Zn6Cu2Mn [C2/m, #12] / HSE12 (remark: not the ground state) / magnetic moment 0.46 μB/atom